Calculated properties

[r²SCAN+rVV10] unsupported (210) nanosheet comprising 7 cationic layers of antipolar Pbca-Hf0.5Zr0.5O2, Miller indices referred to a 10.0 × 5.2 × 5.1 Å cell, alternating Hf and Zr planes, clean surface (remark: not checked against measurements): surface stress along the cell's 5.06 Å edge (positive if tensile) = -1.92 N/m, surface stress perpendicular to the cell's 5.06 Å edge (positive if tensile) = 3.54 N/m, magnitude of the shear surface stress along the cell's 5.06 Å edge = 0.00 N/m